| formula | case | theory | remark | Gibbs free energy change from the separated reactants to the product complex at 25 °C [kJ/mol] |
|---|---|---|---|---|
| the aqueous cleavage of the Si-O bond of Si(OSiH3)(OH)2-OSiH3 (a cluster model of SiO2) by HF with H3PO4 | 3 further explicit waters, etchant at 1 mol/L, its parts already together, associative path | r²SCAN-D4/SMD//B3LYP-D4 | this method missed its lab check | 7.9 |
| breaking of the Si-Ge bond in a cluster model of SiGe, SiH(GeH3)(OH)-GeH3, on reaction with NH2O⁻ in the aqueous phase | microsolvated by 3 extra waters, 1 mol/L etchant, associative route | PBE0-D3(BJ)/SMD//B3LYP-D4 | this method missed its lab check | -71.7 |
| aqueous-phase rupture of the Sn–O linkage in Sn(OH)3-OSn(OH)3, a cluster mimicking SnO2, by a pair of HF molecules | 3 additional explicit water molecules, 1 M preassociated etchant, incoming ligand binds to the metal first | ωB97M-V/C-PCM//B3LYP-D4 | this method missed its lab check; includes the metal's uptake of water; the metal may hold too few waters; forms with a further bridge, which can be much lower, were left out | -143.2 |
| breaking of the Si-N bond by F⁻(aq) in silicon nitride modeled as the cluster Si(OH)3-NHSiH3 | microsolvated by 2 extra waters, 1 mol/L etchant, associative route | LC-ωPBE-D3(BJ)/SMD//B3LYP-D4 | this method missed its lab check | -4.3 |
| the aqueous cleavage of the Si-O bond of Si(OH)F2-OH by H2PO4⁻ | 3 further explicit waters, etchant at 1 mol/L, associative path | r²SCAN-D4/SMD//B3LYP-D4 | this method missed its lab check | -0.4 |
| aqueous cleavage of the Si-O bond of Si(OPO(OH)2)(OSiH3)2-OSiH3 (a cluster model of SiO2) by water (helped by H3PO4) | microsolvated by 3 extra waters, 1 mol/L etchant, associative route | ωB97M-V/SMD//B3LYP-D4 | this method missed its lab check | 10.6 |
| Nb-N bond-breaking reaction in wet etching of an oxidized niobium nitride surface (modeled as the cluster NbO(OH)2-NHNbO(OH)2) by aqueous H3PO4 | 3 additional explicit water molecules, 1 M etchant, pathway in which the metal first binds the incoming group | r²SCAN-D4/SMD//B3LYP-D4 | this method missed its lab check; includes the metal's uptake of water; the metal may hold too few waters; forms with a further bridge, which can be much lower, were left out | -156.6 |
| wet-etch step in which aqueous OH⁻ cleaves SiH(OH)2-H at the Si-H bond | microsolvated by 3 extra waters, 1 mol/L etchant, associative route | ωB97M-V/C-PCM//B3LYP-D4 | this method missed its lab check | -103.7 |
| HF-mediated In–N bond scission in the InN model cluster InCl2(H2O)-NH2 in water | 3 additional explicit water molecules, 1 M etchant, pathway in which the metal first binds the incoming group | ωB97M-V/SMD//B3LYP-D4 | this method missed its lab check; includes the metal's uptake of water; the metal may hold too few waters | -18.0 |
| Si-H bond oxidation by H2O2 together with HCl in water, with the Si(SiH3)2(OH)-H cluster representing silicon | multi-step oxidation pathway, 3 extra explicit waters, 1 mol L⁻¹ pre-associated etchant | LC-ωPBE-D3(BJ)/SMD//B3LYP-D4 | this method missed its lab check | -430.6 |
| the aqueous oxidation of the Si-Ge bond of Si(OH)3-GeH3 (a cluster model of SiGe) by H2O2 with F⁻ | 3 further explicit waters, etchant at 1 mol/L, its parts already together, multistep oxidation | PBE0-D3(BJ)/SMD//B3LYP-D4 | this method missed its lab check | -457.5 |
| aqueous-phase acidic hydrolysis of the silicon–nitrogen bond by H3O⁺ in silicon nitride modeled as the SiF3-NHSiH3 cluster | A-type (associative) path, +1 explicit H2O, 1 M etchant | LC-ωPBE-D3(BJ)/SMD//B3LYP-D4 | this method missed its lab check; with so few waters the separated reactants lie too high, so the etchant seems too reactive | -42.9 |
| aqueous reaction Si(NH2)(OH)2-NHSiH3 + H2PO4⁻ (Si–N scission, SiN_x cluster model) | microsolvated by 3 extra waters, 1 mol/L etchant, associative route | ωB97M-V/C-PCM//B3LYP-D4 | this method missed its lab check | -29.0 |
| aqueous GeH(GeH3)F–H + F⁻ reaction (Ge–H scission, cluster model of germanium) | microsolvated by 3 extra waters, 1 mol/L etchant, associative route | PBE0-D3(BJ)/SMD//B3LYP-D4 | this method missed its lab check | 12.4 |
| aqueous HF etch reaction that breaks the In-O bond of [In(OH)3-OSi(OH)3]⁻ (In-silicate model cluster) | 3 additional explicit water molecules, 1 M etchant, pathway in which the metal first binds the incoming group | r²SCAN-D4/SMD//B3LYP-D4 | this method missed its lab check; includes the metal's uptake of water; the metal may hold too few waters; forms with a further bridge, which can be much lower, were left out | -37.1 |
| aqueous cleavage of the Ge-O bond of GeH2(GeH3)-OH (a cluster model of germanium) by F⁻ | microsolvated by 3 extra waters, 1 mol/L etchant, associative route | LC-ωPBE-D3(BJ)/SMD//B3LYP-D4 | this method missed its lab check | 89.4 |